First-principles data

Compound; Functional; Binding energy Eb [eV]; log10 threshold voltage drift (mV); log₁₀[Jg/(A/cm²)]; log10(RTN/µV)
F–Y pair (3-fold coordinated F) in 2-nm-thick HfO2 on top of 1.25-nm-thick SiO2 with a dipole potential step of +0.2 V; VASP (PBEsol, Makov-Payne); 0.518; -0.775; -3.01; 1.88